Computed values

Q: What does RPBE give for a (311)-oriented film of Rh (~11 Å thick, outermost Rh replaced by Ru)?
A: The calculated band gap is 0.00 eV.

Task: estimate the PBE result for the GaAlNP(11-20) surface (space group R3m, rhombohedral) (7.0 Å thick).
Answer: calculated band gap 0.69 eV

Task: estimate the r2SCAN+D3(BJ) result for the (100) surface of LiBeAs (lithium beryllium arsenide) (space group P4/nmm, tetragonal) (11.3 Å thick).
Answer: calculated band gap 1.61 eV

Task: estimate the PBE+D3(BJ) result for the (0001) surface of alpha-quartz SiO2 (space group P3221) (10.9 Å film).
Answer: calculated band gap 3.84 eV
Experiment gives bulk SiO2 (α-quartz, P3121) a band gap of 8.9 eV.

Task: estimate the HSE06@PBE result for the (11-20) surface of CdZnS2 (cadmium zinc sulfide) (space group R3m, rhombohedral) (9.9 Å thick).
Answer: calculated band gap 2.87 eV

Task: estimate the LAK result for the Ge2Sb2Te5(010) surface (space group Cm, monoclinic) (6.0 Å thick).
Answer: calculated band gap 0.40 eV
In experiments on bulk Ge2Sb2Te5 (amorphous), the optical gap is 0.7 eV (Tauc gap, r = 2, approximate, Tauc plot).

Q: What does HSE06 give for the Sn2SiGe(110) surface (space group Imm2, orthorhombic) (12.4 Å thick hydrogen-passivated film)?
A: The calculated band gap is 1.14 eV.

Q: What does r2SCAN+D3(BJ) give for BiSbS2I2 (space group Pmn21, orthorhombic)?
A: The calculated band gap is 1.91 eV.

Task: estimate the PBEsol result for the (100) surface of IrAgSi2 (iridium silver silicide) (space group Pmn21, orthorhombic) (3.6 Å thick).
Answer: calculated band gap 0.00 eV

Q: What does PBE0@PBE give for the (100) surface of N-melilite (Y2Si3N4O3) (11.4 Å thick)?
A: The calculated band gap is 3.62 eV.

Task: estimate the HSE06@PBE result for the ferroelectric NaNO2(110) surface (14.8 Å thick).
Answer: calculated band gap 4.35 eV
In the lab, bulk NaNO2 (Imm2) shows an optical gap of 3.14 eV (293 K).

Task: estimate the PBE result for InNbSi2 (space group R3m).
Answer: calculated band gap 0.00 eV

Task: estimate the WC result for Hf2Ti6C5 (space group R-3m).
Answer: calculated band gap 0.00 eV

Task: estimate the HSE06@PBE result for a sheet of PtZnO2 (space group P4/nmm) (2 layers).
Answer: calculated band gap 2.19 eV

Q: What does HSE06@PBE give for Na2Li2TeSe (space group R3m, rhombohedral)?
A: The calculated band gap is 2.91 eV.

Q: What does HSE03 give for the (110) surface of ZrCoBi intermetallic (space group F-43m, cubic) (4.4 Å thick)?
A: The calculated band gap is 0.56 eV.